Computed values

In the lab, V3In (A15, Pm-3n) at ambient pressure shows a band gap of 0 eV (a metal, no gap). We ran HSEsol+SOC on V3In (Pm-3n) (at 6 GPa) and found that its computed band gap is 0.00 eV. When Mg4SeTe3 (Pmn21) is calculated with r²SCAN, the computed band gap is 3.08 eV.